Relaxed structures from a DFT study of a free-standing 0.65 nm thick (11-20) film of MoP (P-6m2); 4 atomic layers, with 5.6 O atoms/nm² adsorbed in an ordered layer on the top face

They can include metastable forms, forms that only their symmetry keeps from distorting, and reference structures, such as a clean host or a free molecule. Many lattices were held, and may come from another functional.

A film (4 Mo, 1 O and 4 P atoms), relaxed in PBEsol:
9
Lattice="3.1801 0 0 0 5.6048 0 0 0 19.9" pbc="T T F"
P 1.605 4.548 7.493
Mo 0.015 2.771 7.854
P 1.606 1.638 9.193
Mo 0.015 5.401 9.206
Mo 0.015 2.606 10.75
P 1.605 4.463 10.796
Mo 0.015 0.013 12.151
P 1.605 1.813 12.559
O 1.605 2.964 13.563

A film (4 Mo, 1 O and 4 P atoms), relaxed in PBEsol:
9
Lattice="3.1801 0 0 0 5.6048 0 0 0 19.9" pbc="T T F"
P 1.527 4.742 7.36
Mo 3.118 2.954 7.787
P 1.532 1.807 9.101
Mo 3.123 5.559 9.108
P 1.535 4.586 10.643
Mo 3.106 2.709 10.71
Mo 3.13 5.561 12.103
P 1.444 1.774 12.366
O 0.702 3.064 12.977

A film (4 Mo, 1 O and 4 P atoms), relaxed in PBEsol:
9
Lattice="3.1801 0 0 0 5.6048 0 0 0 19.9" pbc="T T F"
P 1.487 4.79 7.431
Mo 3.077 3.033 7.806
Mo 3.077 0.056 9.131
P 1.487 1.904 9.14
P 1.487 4.687 10.742
Mo 3.078 2.766 10.829
Mo 3.078 0.415 11.982
P 1.487 2.523 12.755
O 1.487 0.904 13.315

A film (4 Mo, 1 O and 4 P atoms), relaxed in PBEsol:
9
Lattice="3.1801 0 0 0 5.6048 0 0 0 19.9" pbc="T T F"
P 1.605 4.71 7.449
Mo 0.015 2.945 7.777
Mo 0.015 0.027 9.097
P 1.605 1.878 9.172
Mo 0.015 2.858 10.73
P 1.605 4.726 10.719
Mo 0.015 0.139 12.295
P 1.605 2.051 12.466
O 0.015 5.013 13.808

A film (4 Mo, 1 O and 4 P atoms, net moment 0.4 μB), relaxed in r2SCAN:
9
Lattice="3.1801 0 0 0 5.6048 0 0 0 19.9" pbc="T T F"
P 1.605 4.716 7.424
Mo 0.015 2.933 7.728
Mo 0.015 0.032 9.091
P 1.605 1.888 9.146
Mo 0.015 2.851 10.729
P 1.605 4.726 10.729
Mo 0.015 0.134 12.33
P 1.605 2.056 12.496
O 0.015 5.012 13.84
